Na2NpO4 (Pbam): calculated and measured properties

Formation energy: calculated: DFT-r2SCAN -2.679 eV/atom; r²SCAN+U -2.628 eV/atom | experiment: -1763.8 kJ/mol, or -2.6115 eV/atom (formation enthalpy, α, 298.15 K)